Q: What does LDA give for monoclinic ZnInAl10 (space group C2/m, No. 12)?
A: The computed bandgap energy is 0.0 eV.

Q: What does r²SCAN give for a copper dopant on a cobalt site in rhombohedral Nb2Cr3Co (space group R-3m, No. 166) (sublattice concentration 1/4)?
A: The DOS within ~0.4 eV of EF is 1.182 states/eV per atom.

Q: What does HSE06 give for Ag substituting for Mg in Mg4As3 (space group I-43d) (1 in 16)?
A: The substitution energy E_sub is -0.1 eV.

Q: What does HSE12 give for the tetragonal Sc5Ru4Au (110) surface (space group P4/mmm, No. 123) (9.1 Å slab)?
A: The DOS within ~0.2 eV of EF is 0.530 states/eV per atom.

Task: estimate the r2SCAN+SOC result for W substituting for Nb in Sr3Nb4O12 (space group Im-3) (1 in 8).
Answer: DOS within ~0.4 eV of EF 0.199 states/eV per atom

Task: estimate the r²SCAN result for a phosphorus dopant on an oxygen site (next to 2 Zr) in Ruddlesden-Popper Ba2ZrO4 (space group I4/mmm, No. 139) (sublattice concentration 1/20).
Answer: total spin moment per cell 1 μB and largest on-site spin moment 0.459 μB

Q: What does SOGGA give for the neutral boron interstitial in monoclinic Ag2Zn3Al2 (space group C2/m, No. 12) (pure-element reservoirs, 28-atom supercell) (remark: doubtful: it includes the strain energy of another functional's geometry)?
A: The E_form is 1.5 eV.

Task: estimate the r²SCAN result for a manganese dopant on a cobalt site (next to 4 Co and 4 Ir) in cubic IrCo2Ga (space group F-43m, No. 216) (sublattice concentration 1/16) (remark: doubtful: it includes the strain energy of another functional's geometry).
Answer: substitution energy E_sub -1.5 eV

Task: estimate the r²SCAN result for monoclinic TaCrMo4 (space group P2/m, No. 10).
Answer: DOS within ~0.4 eV of EF 0.551 states/eV per atom, Voigt–Reuss–Hill shear modulus 113.2 GPa, modulus of elasticity (Hill average) 295.9 GPa, Hill-averaged Poisson ratio 0.307, longitudinal sound speed in the polycrystalline material 6.039 km/s and vt (polycrystal) 3.189 km/s

Task: estimate the PBEsol result for the tetragonal Mn2Fe2Co3 (101) surface (space group I4/mmm, No. 139) (8.2 Å slab) (remark: doubtful).
Answer: E_vac − EF 4.2 eV

Q: What does LDA give for the orthorhombic MnAlSi (010) surface (space group Pnma, No. 62) (9.1 Å slab)?
A: The total magnetic moment per atom is 0.3 μB per atom.

Q: What does r²SCAN give for an aluminum dopant on a cadmium site (site 2 of 2) in triclinic Cd2B2O5 (space group P-1, No. 2) (sublattice concentration 1/8)?
A: The computed largest energy gap near the Fermi level is 2.970 eV and the computed highest occupied to lowest unoccupied eigenvalue gap is 0.000 eV.

Task: estimate the r²SCAN result for an indium dopant on a copper site in 2H-YCuO2 (sublattice concentration 1/8).
Answer: substitution energy E_sub 0.6 eV

Task: estimate the r²SCAN result for LaPtGe2 (space group Cmcm).
Answer: DOS within ~0.4 eV of EF 0.354 states/eV per atom, Voigt–Reuss–Hill shear modulus 47.29 GPa, modulus of elasticity (Hill average) 123.5 GPa, Hill-averaged Poisson ratio 0.306, longitudinal sound speed in the polycrystalline material 4.242 km/s and vt (polycrystal) 2.244 km/s

Task: estimate the HSE06 result for trigonal TiTa6Nb2 (space group P-3m1, No. 164) (remark: doubtful: it includes the strain energy of another functional's geometry).
Answer: ΔEf 0.0 eV/atom

Q: What does HSE06 give for Sr2PbO4-type Mn2GeO4 (remark: not the ground state)?
A: The computed bandgap energy is 2.2 eV.

Task: estimate the r²SCAN result for an arsenic dopant on a tantalum site in L12 TaCo3 (sublattice concentration 1/8).
Answer: substitution energy E_sub 1.4 eV

Task: estimate the r²SCAN result for a chlorine dopant on a selenium site (site 1 of 3) in rhombohedral ordered Hg0.25Zn0.75S0.625Se0.375 (space group R3m, No. 160) (sublattice concentration 1/9).
Answer: lattice parameter a 3.949 Å, c 79.48 Å, average distance from the dopant site to its 4 nearest neighbors 2.610 Å and volume change per atom 0.622 %

Q: What does r2SCAN+SOC give for a neutral Rh vacancy (8-fold site) in Hf3Rh4In (space group R-3m) (32-atom cell, from the pure elements) (remark: doubtful: it includes the strain energy of another functional's geometry)?
A: The E_form is 1.5 eV.

Task: estimate the r²SCAN result for a neutral Se vacancy (next to 1 Cd, 1 Hg and 2 Pb) in PbCd2Hg2Se5 (space group P1) (30-atom cell, from the pure elements) (remark: doubtful: it includes the strain energy of another functional's geometry).
Answer: E_form 0.9 eV

Q: What does PBEsol give for monoclinic Cs2Cd2OSe2 (space group C2/m, No. 12)?
A: The lowest zone-center optical phonon frequency (negative if imaginary) is 48.00 cm⁻¹.

Task: estimate the PBEsol+DMFT result for tetragonal Zr2NbCN2 (space group I4/mmm, No. 139).
Answer: largest paramagnetic-state d-shell local moment at long times 0.050 μB, instantaneous d-shell moment (maximum over sites) 1.644 μB and quasiparticle mass renormalisation 1.043

Task: estimate the PBEsol result for the tetragonal Ti8Ta (110) surface (space group I4/mmm, No. 139) (6.1 Å slab).
Answer: E_vac − EF 4.1 eV

Q: What does MVS give for the tetragonal Hf4AlP (101) surface (space group P4/mcc, No. 124) (4.1 Å slab)?
A: The DOS within ~0.2 eV of EF is 0.694 states/eV per atom.